Computed values

clean W(110), reaction Hf(NMe2)4 → Hf(NMe2)3* + NMe2* (Hf(NMe2)4 = tetrakis(dimethylamido)hafnium) at a full inhibitor layer of butyltrihydroxysilane (bound by Si(nBu)(OH)3 → SiC4H11O3* + ½ H2; 5.4 per nm²), less one molecule per cell,, 1.48 nm² surface unit cell, gas-phase pressure of 10 Pa | transition-state theory on rev-vdW-DF2//r²SCAN+rVV10 (remark: not checked against measurements; from a constrained structure, not a true saddle; the inhibitors move aside, over an unknown barrier; the reference layer relaxed to a lower form; with estimated vibrations) | lg(k/s⁻¹) for the reaction starting from the adsorbed state, 250 °C -46.2
non-crystalline SiO2 with 4.1 surface OH groups per square nanometer, reaction O-H* + Ru(EtCp)2 → O-Ru(EtCp)* + EtCpH (Ru(EtCp)2 = bis(ethylcyclopentadienyl)ruthenium) at a full inhibitor layer of (dimethylamino)dimethyl(octyl)silane (bound by SiMe2(nOct)(NMe2) + H* → SiC10H23* + C2H7N; 2.8 per nm²), less one molecule per cell,, 1.45 nm² supercell | rev-vdW-DF2//r²SCAN+rVV10 (remark: not checked against measurements; one patch of a glass that a learned potential made; the reference layer relaxed to a lower form; the slab has a lower form) | E(adsorbed products) − E(separated reactants) 0.98 eV
non-crystalline HfO2 with 6.7 surface OH groups per square nanometer, reaction O-H* + HfCl4 → O-HfCl3* + HCl at a full inhibitor layer of butanoic acid (bound by nPrCOOH + OH* → C4H7O2* + H2O; 5.0 per nm²), 1.19 nm² surface unit cell, gas-phase pressure of 10 Pa | transition-state theory on rev-vdW-DF2//r²SCAN+rVV10 (remark: not checked against measurements; a lower path may exist; from a constrained structure, not a true saddle; one patch of a glass that a learned potential made; the final products' energy is unknown; with estimated vibrations) | log10 of the net rate per site in s⁻¹ at 150 °C, for this reaction in the absence of competing ones -36.5 | log10 of the net rate per site in s⁻¹ at 250 °C, for this reaction in the absence of competing ones -29.7 | log10 of the net rate per site in s⁻¹ at 350 °C, for this reaction in the absence of competing ones -25.1
bare TiN(100), (cyclopentadienyl)indium adsorbed on a full inhibitor layer of butanethiol (bound by BuSH → C4H9S* + ½ H2; 5.6 per nm²), less one molecule per cell,, 1.78 nm² cell | transition-state theory on r²SCAN+rVV10 (remark: not checked against measurements; its electronic state is in doubt; the reference layer relaxed to a lower form; with estimated vibrations) | log10(k_des/s⁻¹) for molecular desorption at 150 °C 12.9
bare Cu(111), reaction [C4H9S]* + Ru(acac)2(CO)2 → acac* + [C4H9S]Ru(acac)(CO)2 (Ru(acac)2(CO)2 = bis(acetylacetonato)dicarbonylruthenium) at a full inhibitor layer of butanethiol (bound by BuSH → C4H9S* + ½ H2; 6.1 per nm²), less one molecule per cell,, 1.48 nm² cell | optB88-vdW//r²SCAN+rVV10 (remark: not checked against measurements; a lower path may exist; a surface atom is drawn up, over an unknown barrier; an inhibitor lifts off the surface, over an unknown barrier; from a constrained structure, not a true saddle) | E_TS relative to the separated reactants 3.03 eV | activation barrier from the adsorbed state 4.24 eV
bare Ru(0001), reaction MoOCl4 → MoOCl3* + Cl*, 1.01 nm² cell, gas at 10 Pa | transition-state theory on optB88-vdW//r²SCAN+rVV10 (remark: r2SCAN+rVV10 missed its lab check on sticking probabilities; a lower, reacted state exists; an upper limit; no saddle was found) | log10 of the reaction probability per surface collision at 250 °C 0.0